| formula | space group | case | functional | remark | residual resistivity ρ0 [micro-ohm cm] | residual resistivity per unit defect concentration [μΩ cm per % of sites] |
|---|---|---|---|---|---|---|
| TiC | Fm-3m | randomly placed Cl atoms on C sites, 2.9 per 100 lattice sites, or 6% of the C sites, atoms at rest, averaged over directions | LDA + Kubo-Greenwood on PBEsol geometries | not checked against measurements; the extrapolation to zero broadening is over 20% unsure | 69.3 | 24 |
| Al | Fm-3m | randomly placed interstitial N atoms, 2.9 defects per 100 lattice sites, static lattice, directionally averaged | PBEsol + Kubo-Greenwood | not checked against measurements | 10.1 | 3.5 |